Simulation summary

Al<sub>3</sub>GaP<sub>4</sub> in P-43m, calcium-on-aluminum substitution (Ca<sub>Al</sub>), atomically ordered alloy
functional: r2SCAN
nearest-neighbour Ca–P distance, charge state 0: 2.69 angstrom
off-center displacement of Ca (charge state 0): 0.31 angstrom

c-AsB, titanium-on-boron substitution (Ti<sub>B</sub>), minimum-energy configuration at every charge state
functional: HSE06
remark: not checked against measurements
(+1/0) level relative to the valence band maximum: 0.53 eV
rate of change with pressure of E<sub>T</sub> − E<sub>V</sub> for the (+1/0) level: 42 meV/GPa
pressure derivative of the (+1/0) level depth below the conduction-band minimum: -48 meV/GPa

an extra Ga atom in amorphous MoN, relaxed from the largest voids, mean over sites
functional: r2SCAN
remark: this method missed its lab check; a learned potential made the glass; single hops understate the barrier to diffusion
migration barrier of the lowest-energy single hop, relative to its starting site: 1.75 eV
E<sub>sol</sub> at the TS of the minimum-barrier hop (vs. bulk Ga): 2.20 eV

AcBbA BcCaB-stacked bilayer In<sub>2</sub>S<sub>3</sub> (α-In<sub>2</sub>Se<sub>3</sub> structure) with the tetrahedral sides facing each other, P<sub>⊥</sub> = 8 GPa, sites bottom → top, anions uppercase
functional: rev-vdW-DF2
remark: not checked against measurements; a layer's own planes slip at some shifts, so it may keep its form only by symmetry
valence-band maximum (VBM) vs. vacuum above the slab: -7.246 eV
CBM vs. vacuum (top surface): -6.291 eV

amorphous InGaZnO4 of low density (5.53 g/cm³), O atom (neighbours Ga at 1.81 Å (which has 4 O), Ga at 1.86 Å (3 O), In at 2.14 Å (6 O); 3.06 Å from the defect) at an O vacancy (charge 0; the missing O was bonded to 1 Ga and 2 Zn; nearest metals Ga at 1.4 Å, Zn at 1.8 Å, Ga at 2.9 Å, Zn at 3.1 Å and Ga at 3.8 Å)
functional: r²SCAN with half a core hole
remark: such values missed their lab check; a learned potential made the glass
oxygen K-edge absorption threshold shift ΔE relative to the same atom in the absence of the defect: -0.31 eV
O K-edge XANES centroid shift (same atom, with defect minus without): -0.05 eV

monolayer Ga<sub>2</sub>SSe<sub>2</sub> in the α-In<sub>2</sub>Se<sub>3</sub> structure with atomic sequence S–Ga–Se–Ga–Se from bottom to top, AbBaC-stacked polar form on the polar form's lattice, the polar form being the one with its fourfold metal below
functional: r2SCAN
remark: not checked against measurements
total energy minus that of the polar structure: 1.74 meV per 5-atom cell

clean tantalum (110) surface, ordered monolayer of the carboxylic acid C12H24O2 (R-COOH → RCOO* + ½ H2, R = undecyl)
functional: optB88-vdW on rev-vdW-DF2 geometries
remark: not checked against measurements; a small difference, which magnifies errors; at one density or more, a carboxylate has bent over, and binds through its carbon too
ΔE<sub>rxn</sub> per additional molecule for a coverage change from 3.72 to 4.35 nm⁻² (exothermic if negative): -3.3 eV
ΔE<sub>rxn</sub> per additional molecule for a coverage change from 4.35 to 5.21 nm⁻² (exothermic if negative): -3.7 eV

initially bare α-Al2O3(1-102), after adsorbing 4.1 HBr per nm², removal of one surface atom as H2O(g), 1.22 nm² cell
functional: HSE06//r²SCAN+rVV10
remark: not checked against measurements; an upper bound
ΔE<sub>removal</sub> at the most favorable site found, with any ligands drawn from the surface: 2.95 eV

h-BN in P6<sub>3</sub>/mmc, aluminum-aluminum pair (Al<sub>B</sub>–Al<sub>B</sub>), at the measured lattice, charge +1, spin 1/2, about C2 symmetry, nucleus: N with 1 B at 1.41 Å and 2 Al at 1.80 Å, with the most spin
functional: DD-PBE0 on HSE06 geometries
isotropic hyperfine parameter A<sub>iso</sub> of ¹⁴N: 21.6 MHz
axial part b of the ¹⁴N hyperfine interaction (A∥ = a<sub>iso</sub> + 2b): 35.5 MHz
¹⁴N nuclear quadrupole coupling constant: 4.43 MHz
Voronoi spin population of the atom: 0.702 electrons

a-Hf<sub>2</sub>Si<sub>2</sub>O<sub>5</sub>N<sub>2</sub>, reaction Hf-O + H2 → Hf-H + H-O of one molecule with one Hf-O bond, after reaction at one 2.21 Å bond chosen for a low-lying TS, a site with 6 O neighbors on the attacked Hf and 3 Hf on the leaving O, at 99° and 137° to the bond
functional: r²SCAN+rVV10
remark: a learned potential made the glass; other bonds change too; the attacked bond doesn't fully break
Bader charge on the attacked Hf atom: 2.58 e
leaving O Bader charge: -1.33 e
atoms-in-molecules (AIM) net charge of the molecule's attacking hydrogen: -0.59 e
net Bader charge on the transferring H: 0.63 e

fluorinated β-Ga2O3(010), with 11.6 F per nm², ligand transfer F* + CH3OH → OCH3* + HF, which hands OCH3 to a top Ga atom (originally bonded to 3 F and 2 O), 1.37 nm² cell
functional: r²SCAN+rVV10
remark: the surface is metastable, as it has a lower form
length of the O–Ga bond formed in the reaction, in the product geometry: 1.98 angstrom

a-GaZnO (Ga:Zn = 1:5), Zn atom (bonded to 5 O; 2.36 Å from the defect) at an O vacancy holding two H (charge +2; as one H on metal and a hydroxyl; the missing O was bonded to 4 Zn; nearest metals Zn at 1.9 Å, Zn at 1.9 Å, Zn at 2.3 Å, Zn at 2.9 Å and Zn at 3.1 Å)
functional: r2SCAN
remark: not checked against measurements; a learned potential made the glass; without the cell's charged background, about 0.2 eV higher per unit of positive charge; with the core hole its sign may differ
Zn 1s binding energy shift in the initial-state approximation, relative to the Zn mean in the pristine film: 0.17 eV
initial-state ΔBE(Zn 1s) vs. the same atom without the defect: 0.56 eV

Zr(NEtMe)4 adsorbed on fluorinated bixbyite Y2O3(111), with 3.1 bridging F per nm², adsorbed as the whole molecule, 0.52 per square nanometre
functional: r²SCAN+rVV10
adsorbate charge state from Bader charge analysis (net charge, electron gain negative): -0.09 e
VL shift upon adsorption: -0.29 eV

gas-phase ligand exchange Cu(dmap)2 + SiH(CH3)3 → CuH(dmap) + Si(CH3)3(OCH(CH2N(CH3)2)(CH3)), dmap: 1-dimethylamino-2-propoxide
functional: ωB97M-V//ωB97X-D3(BJ)
remark: not checked against measurements
H(TS) − H(separated reactants) at 298 K on the doublet (S = 1/2) surface: 39.7 kJ/mol

amorphous phase of In-Ga-Zn-O with 1:4:1 cation stoichiometry, Ga atom (neighbours O at 1.86, 1.93, 1.94, 2.04 and 2.26 Å; H at 1.85 Å; nearest metal Zn at 2.84 Å; 1.85 Å from the defect) at an O vacancy holding one H (charge 0; as H on metal; the missing O was bonded to 2 Ga; nearest metals Ga at 1.7 Å, Ga at 2.1 Å, Ga at 2.7 Å, Zn at 2.8 Å and Zn at 3.1 Å)
functional: r2SCAN
remark: not checked against measurements; a learned potential made the glass; it may ionize in a larger cell; this method's Ga and In couplings were 30 to 70% too small in two measured radicals; the isotropic part lacks core polarization; this form is never the stable one in HSE06
⁶⁹Ga isotropic HFC constant: 305 MHz
principal ⁶⁹Ga hyperfine coupling constant of smallest magnitude: 287 MHz
gallium-69 principal hyperfine parameter A of intermediate magnitude: 290 MHz
largest-magnitude principal value of the ⁶⁹Ga hyperfine tensor: 337 MHz

reconstructed clean C54-TiSi<sub>2</sub>(001) after adsorption of 0.6 Br per nm², removal of one surface atom as Ti(g), surface unit cell of 1.57 nm²
functional: rev-vdW-DF2//r²SCAN+rVV10
remark: not checked against measurements; a rebuilt layer, which a real surface needn't reach; an upper bound
ΔE<sub>removal</sub> at the most favorable site found, with any ligands drawn from the surface: 7.16 eV